Simulation summary

Within MACE-MPA-0+D3(BJ) (machine-learned potential), a two-dimensional crystal of HfZrP2ICl is found to have an alloy formation energy referenced to the corresponding HfZrP2Cl2 and HfZrP2I2 sheets of 8.770 meV/atom.